Simulation summary

| crystal | space group | case | functional | average nearest-neighbor distance [Å] | average of the 12 shortest interatomic distances from the Pb site [Å] |
|---|---|---|---|---|---|
| cubic lead titanate (PbTiO3) | Pm-3m, cubic | at the lattice parameters of BaTiO3 | DFT (PBE) | 2.180 | 2.847 |